formula & space group & case & method & remark & formation energy [eV/atom] \\
\hline
TaAsP & P2/c, No. 13 & (2+2) SL & PET-OMAD-S (machine-learned potential) & - & -0.63 \\
HfZrW$_2$N$_4$ & P$\bar{3}$m1, No. 164 & (1+1) SL & GGA-PBEsol & doubtful: it includes the strain energy of another functional's geometry & -0.95 \\
TaVCN & P3m1 & - & MACE-MPA-0 (machine-learned potential) & - & -0.56 \\
La2AlGaO6 & P4/mmm & 1 + 1 superlattice & GGA-PBE & doubtful: it includes the strain energy of another functional's geometry & -2.91 \\
FeCoNi & I4mm, No. 107 & - & GGA-PBE & doubtful: it includes the strain energy of another functional's geometry & 0.01 \\
Co$_3$Ni$_3$N$_2$ & P321, No. 150 & (1+1) SL & MACE-MPA-0 (machine-learned potential) & - & 0.02 \\
CdHgZn$_2$S$_2$Se$_2$ & P3m1, No. 156 & (2+2) SL & GGA-PBEsol & - & -0.54 \\
TaWSiGe & Pmm2, No. 25 & (2+2) SL & MACE-MPA-0 (machine-learned potential) & doubtful: it relaxed to a cell whose proportions differ from the given one's by over 8% & -0.04 \\
LaLu$_2$AlO$_6$ & R3, No. 146 & - & GGA-PBEsol & - & -3.33 \\
Al2LaSbO6 & P4/mmm & 2 + 2 superlattice & GGA-PBEsol & - & -2.67 \\
La$_2$Br$_3$Cl$_3$ & P$\bar{6}$, No. 174 & (1+1) SL & r²SCAN & - & -2.62 \\
Hf2SiGeO8 & I-4 & - & GGA-PBE & doubtful: it includes the strain energy of another functional's geometry & -2.83 \\